DFT results

## ordered PbS0.2Se0.4Te0.4 in #107, (110) surface, d_slab = 8.8 Å
PBEsol results
valence band maximum below the vacuum level: 4.64 eV

## CsGaHg2Se4, slab cut parallel to the (001) plane, slab thickness of about 9 Å, indexed in the ordered cell, Hg atoms nearest the surface replaced with Cd
HSE06 results
valence band maximum below the vacuum level: 6.14 eV

## AlI4Na in #82, (100) surface, d_slab = 17.8 Å
PBEsol+D3(BJ) results
valence band maximum below the vacuum level: 6.51 eV

## Sr2SnO2S2 in C2/m, (010) surface, 5.7 Å film
r²SCAN results
valence band maximum below the vacuum level: 3.96 eV

## BeTe2Zn in #156, (11-20) surface, d_slab = 6.2 Å
r2SCAN+rVV10 results
valence band maximum below the vacuum level: 5.78 eV

## Se2Te in #12, 2D slab, 4 monolayers
HSE06+D3 results
valence band maximum below the vacuum level: 5.26 eV

## CdSnHg2Se4 in Pmn21, (010) surface, 15.0 Å film
r²SCAN results
valence band maximum below the vacuum level: 4.82 eV

## ClF2NaSn in #11, (010) surface, d_slab = 9.9 Å
vdW-DF3-opt2 results
valence band maximum below the vacuum level: 5.96 eV